First-principles data

[mBJ] orthorhombic KFeHf2O6 [Amm2]: net magnetic moment μ = 0.50 μB per atom
[PBE+U] MgCr2O4 [Fd-3m], on the lattice of MgTi2O4: net magnetic moment μ = 0.86 μB per atom
[r2SCAN] monoclinic HfMoZrTiO8 [P2]: net magnetic moment μ = 0.17 μB per atom
[PBE] cubic HfCr3N4 [Pm-3m] (remark: not the ground state): net magnetic moment μ = 1.02 μB per atom
[LDA] trigonal Co2AsBr [P3m1], pressurized to 4 GPa: net magnetic moment μ = 0.36 μB per atom
[LDA] MnPtAgGa [F-43m]: net magnetic moment μ = 0.91 μB per atom
[PBE] orthorhombic VZr3N4 [Cmmm]: net magnetic moment μ = 0.18 μB per atom
[PBEsol] trigonal MnVAsSb [P3m1], pressurized to 4 GPa: net magnetic moment μ = 0.80 μB per atom
[PBEsol] tetragonal ZrVN2 [P4/mmm], +0.75% [110] uniaxial strain: net magnetic moment μ = 0.21 μB per atom
[r2SCAN] rhombohedral RuCo3Si4 [R3]: net magnetic moment μ = 0.15 μB per atom
[PBE+U] tetragonal La2NiTiO6 [P4/mmm], pressurized to 6 GPa: net magnetic moment μ = 0.20 μB per atom
[WC] rhombohedral Bi2AlFeO6 [R3], [0001] axis strained by +3%, remaining dimensions unchanged (remark: not the ground state): net magnetic moment μ = 0.50 μB per atom
[LDA (VWN)] orthorhombic RuCoPtAg [Pmmm], pressurized to 4.5 GPa: net magnetic moment μ = 0.60 μB per atom
[r2SCAN] Fe2PtNi5 [Pmmm]: net magnetic moment μ = 1.34 μB per atom
[PBEsol] cubic Lu2TiAlO6 [Fm-3m]: net magnetic moment μ = 0.06 μB per atom
[PBE] orthorhombic Fe14CoNi [Cmmm]: net magnetic moment μ = 2.27 μB per atom